## amorphous InGaZnO4, O vacancy (charge +1; the missing O was bonded to 1 In, 1 Ga and 1 Zn; nearest metals In at 1.9 Å, Zn at 2.1 Å, Ga at 2.3 Å, In at 3.0 Å and In at 3.4 Å)
HSE06 results
remark: not checked against measurements; a learned potential made the glass; it may ionize in a larger cell
relative energy E_rel (zero at the mean of the two neighboring charge states, positive for a never-stable form): 0.60 eV